Calculated properties

formula  case  method  remark  result
second transition state in the aqueous cleavage of the Ge-Ge bond of Ge(GeH3)2(OH)-GeH3 (a cluster model of germanium) by HF with H3O⁺  3 further explicit waters, etchant at 1 mol/L, its parts already together, associative path; at this point: Ge-Ge breaks  ωB97M-V/SMD//B3LYP-D4  -  Ge-Ge WBO (bond to leaving group) 0.17; central Ge atomic charge (IAO) 0.87 e; intrinsic atomic orbital (IAO) charge of the departing germanium -0.34 e
transition state in the aqueous oxidation of the Ge-Ge bond of GeH(GeH3)(OH)-GeH3 (a cluster model of germanium) by H2O2 with F⁻  3 further explicit waters, etchant at 1 mol/L, its parts already together, one-step oxidation; at this point: 2 Ge-O bonds form, Ge-Ge breaks, O-O breaks and 3 H transfers  ωB97M-V/SMD//B3LYP-D4  -  Ge-Ge WBO (bond to leaving group) 0.66; central Ge atomic charge (IAO) 0.74 e; intrinsic atomic orbital (IAO) charge of the departing germanium 0.25 e; Ge-O Wiberg bond order (forming bond) 0.53
the second transition state in the aqueous cleavage of the Ge-Ge bond of GeH(GeH3)2-GeH3 (a cluster model of germanium) by HF2⁻ with NH4⁺  3 further explicit waters, etchant at 1 mol/L, its parts already together, direct path with no adduct; at this point: H transfer  ωB97M-V/SMD//B3LYP-D4  the vibrations don't confirm a saddle  Ge-Ge WBO (bond to leaving group) 0.04; central Ge atomic charge (IAO) 0.57 e; intrinsic atomic orbital (IAO) charge of the departing germanium -0.23 e
first transition state in the aqueous cleavage of the Ge-Ge bond of Ge(GeH3)(OH)2-GeH3 (a cluster model of germanium) by OH⁻  2 further explicit waters, etchant at 1 mol/L, associative path; at this point: Ge-O forms  ωB97M-V/SMD//B3LYP-D4  -  Ge-Ge WBO (bond to leaving group) 0.92; central Ge atomic charge (IAO) 0.94 e; intrinsic atomic orbital (IAO) charge of the departing germanium 0.23 e; Ge-O Wiberg bond order (forming bond) 0.11
intermediate in the aqueous cleavage of the Ge-Ge bond of Ge(OH)-Ge at a corner of a ten-atom cage cut from germanium and capped with H, as on a (111) face (a cluster model of germanium) by OH⁻  3 further explicit waters, etchant at 1 mol/L, direct path with no adduct; at this point: with the bond broken and a new group on the center  ωB97M-V/SMD//B3LYP-D4  -  Ge-Ge WBO (bond to leaving group) 0.06; central Ge atomic charge (IAO) 0.90 e; intrinsic atomic orbital (IAO) charge of the departing germanium -0.38 e
first intermediate in the aqueous cleavage of the Ge-Ge bond of GeH(OH)2-GeH3 (a cluster model of germanium) by HF2⁻ with NH4⁺  3 further explicit waters, etchant at 1 mol/L, its parts already together, associative path; at this point: adduct  ωB97M-V/SMD//B3LYP-D4  -  Ge-Ge WBO (bond to leaving group) 0.94; central Ge atomic charge (IAO) 1.06 e; intrinsic atomic orbital (IAO) charge of the departing germanium 0.25 e; Wiberg bond index (WBI) for the new Ge-F bond 0.36
first transition state in the aqueous cleavage of the Ge-Ge bond of Ge(OGeH3)3-GeH3 (a cluster model of germanium under its native oxide) by HF  3 further explicit waters, etchant at 1 mol/L, associative path; at this point: Ge-F forms and 2 H transfers  ωB97M-V/SMD//B3LYP-D4  -  Ge-Ge WBO (bond to leaving group) 0.91; central Ge atomic charge (IAO) 1.30 e; intrinsic atomic orbital (IAO) charge of the departing germanium 0.30 e; Ge-F Wiberg bond order (forming bond) 0.09
transition state in the aqueous oxidation of the Ge-Ge bond of GeH3-GeH3 (a cluster model of germanium) by peracetic acid with HF  3 further explicit waters, etchant at 1 mol/L, its parts already together, one-step oxidation; at this point: 2 Ge-O bonds form, Ge-Ge breaks, O-O breaks and H transfer  ωB97M-V/SMD//B3LYP-D4  probably too high, as this functional overestimates saddles with a long O-O bond  Ge-Ge WBO (bond to leaving group) 0.70; central Ge atomic charge (IAO) 0.39 e; intrinsic atomic orbital (IAO) charge of the departing germanium 0.36 e; Ge-O Wiberg bond order (forming bond) 0.24
the first intermediate in the aqueous cleavage of the Ge-Ge bond of GeH2(OH)-GeH3 (a cluster model of germanium) by F⁻ with NH4⁺  3 further explicit waters, etchant at 1 mol/L, its parts already together, associative path; at this point: adduct  ωB97M-V/SMD//B3LYP-D4  -  Ge-Ge WBO (bond to leaving group) 0.97; central Ge atomic charge (IAO) 0.69 e; intrinsic atomic orbital (IAO) charge of the departing germanium 0.24 e; Wiberg bond index (WBI) for the new Ge-F bond 0.17
the first intermediate in the aqueous cleavage of the Ge-Ge bond of Ge(GeH3)(OH)2-GeH3 (a cluster model of germanium) by HF2⁻  no further explicit waters, etchant at 1 mol/L, associative path; at this point: adduct  ωB97M-V/SMD//B3LYP-D4  -  Ge-Ge WBO (bond to leaving group) 0.92; central Ge atomic charge (IAO) 0.98 e; intrinsic atomic orbital (IAO) charge of the departing germanium 0.24 e; Wiberg bond index (WBI) for the new Ge-F bond 0.38